With r2SCAN, we obtain for As7 Fe12 Zr2 [Pm] an electrons per atom (filled shells, Zr 4d) of 3.3, a band centre from the Fermi level (filled shells, Zr 4d) of -3.08 eV, an electrons per atom (filled shells, Fe 3d) of 6.7, a band centre from the Fermi level (filled shells, Fe 3d) of -3.06 eV, an electrons per atom (filled shells, As 4s) of 1.6 and a band centre from the Fermi level (filled shells, As 4s) of -12.84 eV.
Calculations on Cr3 Mn3 S8 [R-3m] with r2SCAN yield an electrons per atom (filled shells, Mn 3d) of 5.3, a band centre from the Fermi level (filled shells, Mn 3d) of -3.47 eV, an electrons per atom (filled shells, Cr 3d) of 4.7, a band centre from the Fermi level (filled shells, Cr 3d) of -2.85 eV, an electrons per atom (filled shells, S 3p) of 4.8 and a band centre from the Fermi level (filled shells, S 3p) of -3.75 eV.
Calculations on Fe3 O4 [Cmcm] with r²SCAN+U yield an electrons per atom (filled shells, Fe 3d) of 5.8, a band centre from the valence band top (filled shells, Fe 3d) of -5.76 eV, an electrons per atom (filled shells, O 2p) of 5.2 and a band centre from the valence band top (filled shells, O 2p) of -4.10 eV.
Calculations on SrAgGe2O6 [C2/c] with r2SCAN yield an electrons per atom (filled shells, O 2p) of 5.1 and a band centre from the valence band top (filled shells, O 2p) of -2.64 eV.
Calculations on H1 Rb1 S3 [P21] with r²SCAN+rVV10 yield an electrons per atom (filled shells, Rb 4p) of 6.0, a band centre from the valence band top (filled shells, Rb 4p) of -10.80 eV, an electrons per atom (filled shells, H 1s) of 0.7, a band centre from the valence band top (filled shells, H 1s) of -6.36 eV, an electrons per atom (filled shells, S 3p) of 4.4 and a band centre from the valence band top (filled shells, S 3p) of -3.41 eV.
Calculations on C14H17NO5 [P21] with r²SCAN+rVV10 yield an electrons per atom (filled shells, N 2p) of 1.9 and a band centre from the valence band top (filled shells, N 2p) of -7.92 eV.
With r²SCAN+U, we obtain for Fe1 Mn2 Mo1 O6 [P1] an electrons per atom (filled shells, Mn 3d) of 5.2, a band centre from the valence band top (filled shells, Mn 3d) of -2.74 eV, an electrons per atom (filled shells, Fe 3d) of 5.7, a band centre from the valence band top (filled shells, Fe 3d) of -6.68 eV, an electrons per atom (filled shells, Mo 4d) of 3.5 and a band centre from the valence band top (filled shells, Mo 4d) of -5.04 eV.
With r²SCAN+rVV10, we obtain for C15H13BrN2O [P21] an electrons per atom (filled shells, C 2p) of 2.8, a band centre from the valence band top (filled shells, C 2p) of -4.59 eV, an electrons per atom (filled shells, H 1s) of 0.7, a band centre from the valence band top (filled shells, H 1s) of -5.74 eV, an electrons per atom (filled shells, O 2p) of 4.7 and a band centre from the valence band top (filled shells, O 2p) of -2.77 eV.
With r²SCAN+U+rVV10, we obtain for Br14 Co3 Cs6 [P1] an electrons per atom (filled shells, Cs 5p) of 6.0, a band centre from the Fermi level (filled shells, Cs 5p) of -6.69 eV, an electrons per atom (filled shells, Co 3d) of 7.3, a band centre from the Fermi level (filled shells, Co 3d) of -3.27 eV, an electrons per atom (filled shells, Br 4p) of 5.6 and a band centre from the Fermi level (filled shells, Br 4p) of -1.29 eV.
With r2SCAN, we obtain for Co2 Ga5 Zn1 [P42/m] an electrons per atom (filled shells, Ga 4p) of 2.2 and a band centre from the Fermi level (filled shells, Ga 4p) of -4.25 eV.
With r2SCAN, we obtain for La1 Pd3 Si2 [C2/m] an electrons per atom (filled shells, Si 3p) of 2.8 and a band centre from the Fermi level (filled shells, Si 3p) of -3.40 eV.
Calculations on Rb4SrU3O12 [Im-3m] with r2SCAN yield an electrons per atom (filled shells, Rb 4p) of 5.9, a band centre from the valence band top (filled shells, Rb 4p) of -9.08 eV, an electrons per atom (filled shells, U 6d) of 1.8, a band centre from the valence band top (filled shells, U 6d) of -2.94 eV, an electrons per atom (filled shells, U 5f) of 2.5 and a band centre from the valence band top (filled shells, U 5f) of -1.76 eV.
With r2SCAN, we obtain for Ba3 Hf2 O9 Ti1 [P-3m1] an electrons per atom (filled shells, Ba 5p) of 5.9, a band centre from the valence band top (filled shells, Ba 5p) of -10.39 eV, an electrons per atom (filled shells, Hf 5d) of 1.8, a band centre from the valence band top (filled shells, Hf 5d) of -2.85 eV, an electrons per atom (filled shells, Ti 3d) of 2.0 and a band centre from the valence band top (filled shells, Ti 3d) of -2.81 eV.
With r2SCAN, we obtain for Cu1 Mg15 [P-6m2] an electrons per atom (filled shells, Cu 3d) of 9.9 and a band centre from the Fermi level (filled shells, Cu 3d) of -2.84 eV.
Calculations on Ca1 Mg1 Rh1 [Pnma] with r2SCAN yield an electrons per atom (filled shells, Rh 4d) of 9.1 and a band centre from the Fermi level (filled shells, Rh 4d) of -1.61 eV.
Calculations on C18H18O2S2 [P21/c] with r²SCAN+rVV10 yield an electrons per atom (filled shells, C 2p) of 2.8, a band centre from the valence band top (filled shells, C 2p) of -4.50 eV, an electrons per atom (filled shells, H 1s) of 0.7, a band centre from the valence band top (filled shells, H 1s) of -5.21 eV, an electrons per atom (filled shells, O 2p) of 4.6 and a band centre from the valence band top (filled shells, O 2p) of -3.29 eV.